First-principles data

Q: What does HISS give for vacant O site near the boundary between non-crystalline Al2O3 and non-crystalline SiO2 (1.7 Å into the amorphous SiO2 from interface 1) (remark: one site in one model; shallow levels aren't counted)?
A: The thermodynamically stable charge state with E_F at the valence band maximum of amorphous Al2O3 is 2 e and the q at E_F = E_CBM of amorphous Al2O3 is 0.00 e.